Computed values

According to HSE06 ΔSCF on r2SCAN geometries, an O atom (neighbours Zn at 1.96 Å (which has 4 O), In at 2.28 Å (5 O), In at 2.30 Å (6 O), In at 2.31 Å (3 O); 3.04 Å from the defect) at an O vacancy holding one H (charge -1; as H on metal; the missing O was bonded to 2 In and 1 Zn; nearest metals In at 1.4 Å, In at 2.4 Å, Zn at 2.6 Å, Ga at 3.1 Å and In at 3.7 Å) in amorphous InGaZnO4 of low density (4.75 g/cm³) (remark: not checked against measurements; a learned potential made the glass; metals trap two of the electrons, and in HSE06 such forms are almost never as stable as charge +1; without the cell's charged background, about 0.2 eV higher per unit of positive charge) has a core-level O 1s binding-energy shift (relative to its element's mean in the defect-free film) of -0.92 eV.